| compound | space group | case | theory | remark | result |
|---|---|---|---|---|---|
| Ga<sub>6</sub>P<sub>5</sub>As | No. 21 | - | PET-OMAD-S (machine-learned potential) | - | lowest optical phonon at the zone centre (negative if imaginary) 80.30 cm⁻¹ |
| WPN3 | Amm2 | - | MACE-MPA-0 (machine-learned potential) | - | lowest optical phonon at the zone centre (negative if imaginary) 68.50 cm⁻¹ |
| LiTiC<sub>2</sub>O<sub>6</sub> | No. 155 | - | PET-OMat-S (machine-learned potential) | - | lowest optical phonon at the zone centre (negative if imaginary) 87.59 cm⁻¹ |
| LaIn<sub>2</sub>N<sub>3</sub> | No. 164 | - | PBE | - | lowest optical phonon at the zone centre (negative if imaginary) 68.03 cm⁻¹ |
| ordered In<sub>0.5</sub>Ga<sub>0.5</sub>Sb | No. 156 | at 2 gigapascals | PBE | - | lowest optical phonon at the zone centre (negative if imaginary) 28.17 cm⁻¹ |
| W<sub>2</sub>SO<sub>9</sub> | No. 65 | - | SevenNet-0 (machine-learned potential) | - | lowest optical phonon at the zone centre (negative if imaginary) -788.6 cm⁻¹ |
| TiSn<sub>3</sub>O<sub>8</sub> | No. 71 | uniaxial ε_[100] = -4.5%, ε<sub>⊥</sub> = 0 | rigid-ion Morse (force field) | - | lowest optical phonon at the zone centre (negative if imaginary) 135.5 cm⁻¹ |
| SnZnSSe | - | 2D slab, in the SnCdSSe lattice | PET-MAD-S 1.6 (machine-learned potential) | doubtful: it relaxed to a cell whose proportions differ from the given one's by over 8% | lowest optical phonon at the zone centre (negative if imaginary) 78.56 cm⁻¹ |
| HgBr (mercury monobromide) | No. 139 | - | rev-vdW-DF2 | - | lowest optical phonon at the zone centre (negative if imaginary) 33.77 cm⁻¹ |
| HgPbSTe | No. 156 | - | MACE-MPA-0 (machine-learned potential) | - | lowest optical phonon at the zone centre (negative if imaginary) 29.75 cm⁻¹ |
| In4ClI3 | P3m1 | - | MACE-MPA-0+D3(BJ) (machine-learned potential) | - | lowest optical phonon at the zone centre (negative if imaginary) 16.71 cm⁻¹ |
| BaWO3 | Pm-3m | - | PET-OMAD-S (machine-learned potential) | - | lowest optical phonon at the zone centre (negative if imaginary) 119.2 cm⁻¹ |
| HfSnO4 | P-4m2 | - | PBEsol | - | lowest optical phonon at the zone centre (negative if imaginary) 37.41 cm⁻¹; mean electronic relative permittivity 5.251; long-wavelength refractive index (mean over directions) 2.292; birefringence (extraordinary less ordinary index) -0.064 |
| WS<sub>2</sub> (tungsten(IV) sulfide) | - | 2D slab | PBEsol | - | lowest optical phonon at the zone centre (negative if imaginary) 296.8 cm⁻¹ |
| Li<sub>2</sub>TlAl | No. 225 | - | PBE | - | lowest optical phonon at the zone centre (negative if imaginary) 124.4 cm⁻¹ |
| HfRh3 | Pm-3m | -3.6% biaxial strain in the (001) plane, other dimensions held | r2SCAN | - | lowest optical phonon at the zone centre (negative if imaginary) 148.3 cm⁻¹ |